Calculated properties

interstitial hydrogen near the interface between GeO₂ and Ge(110), 0.9 Å from interface 2 in a-GeO₂, bonded to 1 O for q = +1 and to 1 O for q = -1
functional: HISS
remark: one site in one model; a metastable level in HSE06; includes a wider rearrangement of the stack; the H stays a proton, with its electrons on the stack's own atoms; the same calculation in HSE06 missed its lab check
Fermi energy relative to the Ge VBM at which charge states 0 and -1 are equally stable: 0.56 eV